Simulation summary

| Compound | System | Functional | Remark | Binding energy Eb of the hafnium 4f7/2 level with respect to the vacuum level of the surface without adsorbates (calibrated to one measured line) [eV] |
|---|---|---|---|---|
| clean monoclinic HfO2(001) surface | surface Hf atom (bonded to 5 O, and to Cl of the adsorbate; 0.9 Å below the adsorbate-free surface's top heavy atom; one of 2 alike) beside intact adsorbed AlCl3, coverage 0.95 per nm² | PBEsol ΔSCF on r2SCAN+rVV10 geometries | its lab check passed, but had no case like this; the surface is metastable, as it has a lower form; its calibration, in a metal, may not carry over; at best metastable, as a reacted form is lower; less sure for a transition metal in a compound | 21.90 |